Computed values

HSE06 run on c-In2O3, complex of Zn on the In site and N on the O site, charge -1, spin 1/2, on the In site with 6 O at a mean 2.19 Å, about C1 symmetry finished: net spin on all the In atoms = -0.02 electrons, net spin on all the N atoms = 0.89 electrons, net spin on all the O atoms = 0.11 electrons, net spin on all the Zn atoms = 0.02 electrons
optB88-vdW//rev-vdW-DF2 run on the reaction Si3H8* → SiH3SiH2* + SiH3* on Si-terminated tetragonal MoSi2(112) precovered with 8.1 Cl per nm², 1.24 nm² cell (remark: not checked against measurements; the surface itself rearranges; the layer rearranges into a higher form than its reference, and a lower one may exist; the layer has a lower arrangement that the search missed; may include a further rebuilding of the surface) finished: reaction energy (each species adsorbed separately) = 1.02 eV
LC-ωPBE-D3(BJ)/SMD//B3LYP-D4 with no outer waters run on aqueous conversion of [Ce(C2H7O7P2)(H2O)7]³⁺ (tricapped trigonal prismatic, singlet, ligand bound by 2 phosphoryl O, protonated at alcohol O and phosphoryl O ×3) to [Ce(C2H7O7P2)(H2O)8]³⁺ (capped square antiprismatic, singlet, ligand bound by 1 phosphoryl O, protonated at alcohol O and phosphoryl O ×3), balanced by liquid water; ligand, in any protonation state: 1-hydroxyethane-1,1-diphosphonate (remark: not checked against measurements) finished: standard Gibbs energy change at 25 °C = 27.5 kJ/mol
r2SCAN run on amorphous InGaZnO_x (In/Ga/Zn molar ratio 3/2/1), In atom (bonded to 6 O; 3.54 Å from the defect) at interstitial H (charge -1; as a hydroxyl; nearest metals Ga at 2.3 Å, Ga at 2.5 Å, In at 2.6 Å, In at 3.1 Å and In at 3.2 Å) (remark: such values missed their lab check, which had only other elements; a learned potential made the glass; metals trap two of the electrons, and in HSE06 such forms are almost never as stable as charge +1; includes a lasting rearrangement of the glass) finished: quadrupole coupling C_Q of ¹¹⁵In = -193 MHz, field-gradient asymmetry η = 0.27
harmonic transition-state theory on optB88-vdW//rev-vdW-DF2 run on CH2NH2(ads) → CHNH2(ads) + H(ads) on RuAl(110) with mixed Al/Ru termination (remark: the same calculation in rev-vdW-DF2 missed its lab check on barriers) finished: log10 of the forward rate constant in s⁻¹ (200 °C) = 9.8, log10 of the forward rate constant in s⁻¹ (300 °C) = 10.3, log10 of the forward rate constant in s⁻¹ (400 °C) = 10.7, log10 of the backward rate constant in s⁻¹ (300 °C, per site at unit coverages) = 7.5
transition-state theory on r2SCAN+rVV10 run on H-terminated Ge(001)-(2×1) except at the reaction site, reaction Si2H6(g) → SiH3* + SiH3* (dissociative adsorption; SiH3 goes to the Ge atom and SiH3 to the Sn atom) at neighbouring atoms of two dimers in one row (bare Ge and bare Sn), 2.56 nm² cell (remark: this method missed its lab check on barriers; a lower path may exist) finished: log10 of the rate of crossing the barrier in s⁻¹ (from the gas at 1 Torr, per free site, 300 °C) = 0.1, log10 of the rate of crossing the barrier in s⁻¹ (from the gas at 1 Torr, per free site, 400 °C) = 0.3, log10 of the rate of crossing the barrier in s⁻¹ (from the gas at 1 Torr, per free site, 500 °C) = 0.4, log10 of the rate constant of crossing the barrier in s⁻¹ (from the adsorbed state, 300 °C) = 6.9, log10 of the rate constant of crossing the barrier in s⁻¹ (from the adsorbed state, 400 °C) = 7.6, log10 of the rate constant of crossing the barrier in s⁻¹ (from the adsorbed state, 500 °C) = 8.1
RPBE ΔSCF on r2SCAN+rVV10 geometries run on bare C54-TiSi2(001), Hf atom (bonded to 4 N, and to 2 Si of the surface) of intact adsorbed Hf(NEtMe)4, coverage 0.64 per nm² (remark: its lab check passed, but had no case like this; the thin slab distorts; the surface is metastable, as it has a lower form; its calibration, in a metal, may not carry over; less sure for a transition metal in a compound) finished: core-level Hf 4f7/2 binding energy (from the Fermi level, calibrated to one measured line) = 15.53 eV
r2SCAN run on wurtzite AlN (P63mc), complex of a missing Al atom and Si on the Al site, charge -2, C1 symmetry, atom: the defect's Si, with 4 N as neighbours finished: single-atom (Einstein) wavenumber (stiffest axis, with all other atoms held) = 638 cm-1, single-atom (Einstein) wavenumber (middle axis, with all other atoms held) = 526 cm-1, single-atom (Einstein) wavenumber (softest axis, with all other atoms held) = 504 cm-1
transition-state theory on RPBE//r2SCAN+rVV10 run on hydroxylated monoclinic HfO2(001), with 7.6 bridging OH per nm², reaction O-H* + (O)2Zr(C5H5)(NMe2)* → (O)3Zr(C5H5)* + HNMe2 (later ligand exchange; following O-H* + ZrCp(NMe2)3 → O-Zr(C5H5)(NMe2)2* + HNMe2 and then O-H* + O-Zr(C5H5)(NMe2)2* → (O)2Zr(C5H5)(NMe2)* + HNMe2; the grafted Zr is bonded to three O of the surface), 1.06 nm² cell (remark: r2SCAN+rVV10 missed its lab check on barriers; a higher saddle may lie on the way) finished: log10 of the rate constant of crossing the barrier in s⁻¹ (100 °C) = 8.2, log10 of the rate constant of crossing the barrier in s⁻¹ (200 °C) = 9.3, log10 of the rate constant of crossing the barrier in s⁻¹ (300 °C) = 10.0, log10 of the rate constant of crossing the barrier in s⁻¹ (400 °C) = 10.6
PBEsol at r2SCAN's lattice run on periclase (MgO), B on the Mg site, charge -1, C4v symmetry, local vibrational mode: the only one, mainly a stretch of O-B (remark: its lab check passed, but had no case like this) finished: harmonic wavenumber = 1003 cm-1
ωB97M-V//ωB97X-D3(BJ) run on WO(OH)2Cl2 + H2O → WO(OH)3Cl + HCl (gas-phase protonolysis) (remark: this method missed its lab check on activation energies; the saddle lies below the separated products) finished: activation enthalpy at 298 K (from separated reactants, singlet path) = -1.0 kJ/mol
rev-vdW-DF2 run on surface reaction CCHCHCHCO_ads → CHCHCHC_ads + CO_ads over Pt(111) (remark: this method missed its lab check) finished: activation barrier from the adsorbed reactant = 0.55 eV
PBEsol on rescaled r2SCAN geometries run on excess hydrogen atom in a-W2C, in one cell, at the most stable site, with nearby atoms W 1.86, W 1.86, W 1.89 Å away, without zero-point energy (remark: not checked against measurements; a learned potential made the glass) finished: solution energy at the most stable site (per atom, from H2 gas) = -0.38 eV
PBE0-D3(BJ) on r2SCAN+rVV10 geometries run on Si46N32C26H28 model of a-SiCN:H at 21 at% H, reaction Si-H + H2 → Si-H + H2 of one molecule with one Si-H bond, at one 1.49 Å bond picked for a low transition state, with the attacked Si bonded to 1 H, 1 N and 2 C, and the leaving H to 1 Si (remark: not checked against measurements; the glass is a bond-switching model; this glass's gap and easiest reactions may be those of defects) finished: energy of the molecule beside the bond before it reacts (relative to the free gas and the empty glass) = -0.18 eV
LDA run on a (101) superlattice of rutile TiO2 and SnO2, 3 and 1 cation planes in turn, stress-free (remark: not checked against measurements; the rutile cell can't hold a distortion that may lower it) finished: energy relative to 0.75 rutile TiO2 + 0.25 rutile SnO2 = 64.3 meV per formula unit
r2SCAN+rVV10 run on Al2O3 analogue of monolayer α-In2Se3, in a form with sixfold metals and the middle anion off-centre, on its own relaxed lattice (remark: not checked against measurements) finished: energy relative to the polar form = -59.35 meV per 5-atom cell